Calculated properties

revTPSS predicts that CaPt3SrZn in R3m, #160 (at a pressure of 5 GPa) has a density of states within about 0.2 eV of the Fermi energy of 0.275 states/eV per atom.

r²SCAN gives LiS8 in C2, #5 a density of states within about 0.2 eV of the Fermi energy of 0.284 states/eV per atom.

r²SCAN gives SrPtAuZn in R3m a density of states within about 0.2 eV of the Fermi energy of 0.288 states/eV per atom and an average Fermi velocity of 7.238 10⁵ m/s.

SCAN gives PdCu2Ga in P4/mmm a density of states within about 0.2 eV of the Fermi energy of 0.416 states/eV per atom and an average Fermi velocity of 6.751 10⁵ m/s.

r²SCAN gives CaRu2Ge2 in I4/mmm a density of states within about 0.2 eV of the Fermi energy of 0.401 states/eV per atom, a direction-averaged Drude plasma frequency of 2.952 eV, an ab-plane unscreened plasma frequency of 3.259 eV, a Drude plasma frequency for light polarized along c of 2.212 eV, a bulk resistivity × MFP, directional mean of 24.81 10⁻¹⁶ Ω m² and a (ρλ)_ab of 20.66 10⁻¹⁶ Ω m².

r²SCAN gives Ga2LaMn2 in I4/mmm, #139 (remark: not the ground state) a density of states within about 0.2 eV of the Fermi energy of 0.593 states/eV per atom, a spin polarization near EF of 16.60 % and a maximum site-projected spin moment of 3.996 μ_B.

HSE06 gives AgAu3 in Pmm2, #25 a density of states within about 0.2 eV of the Fermi energy of 0.206 states/eV per atom and an average Fermi velocity of 13.55 10⁵ m/s.

optB88-vdW predicts that CaScTaIr2 in I-4m2 has a density of states within about 0.2 eV of the Fermi energy of 0.710 states/eV per atom.

r²SCAN gives CV2 in P-3m1, #164 ([0001]–[1-100] shear strain: +1.8%) a density of states within about 0.2 eV of the Fermi energy of 0.428 states/eV per atom, an average Fermi velocity of 2.337 10⁵ m/s, an elastic strain energy of 0.831 meV atom⁻¹ and a shearing stress of 1.154 GPa.

HSE12s predicts that LuRuSn in P4/nmm has a density of states within about 0.2 eV of the Fermi energy of 0.491 states/eV per atom.

optB86b-vdW predicts that MgRuSc in P-62m, #189 (remark: doubtful) has a density of states within about 0.2 eV of the Fermi energy of 0.530 states/eV per atom.

SCAN gives Co3NbS4 in P-43m, #215 (remark: not the ground state) a density of states within about 0.2 eV of the Fermi energy of 0.349 states/eV per atom, a spin polarization near EF of -100 % and a maximum site-projected spin moment of 2.020 μ_B.

SOGGA predicts that Pt in R-3m, #166 has a density of states within about 0.2 eV of the Fermi energy of 1.819 states/eV per atom and an average Fermi velocity of 3.509 10⁵ m/s.

SOGGA predicts that AsCu4 in I4/m, #87 has a density of states within about 0.2 eV of the Fermi energy of 0.295 states/eV per atom.

MS1 gives HfNTa2 in P4/nmm, #129 a density of states within about 0.2 eV of the Fermi energy of 0.620 states/eV per atom.

PBEsol gives In2Au3Sb5 in R3m a density of states within about 0.2 eV of the Fermi energy of 0.593 states/eV per atom.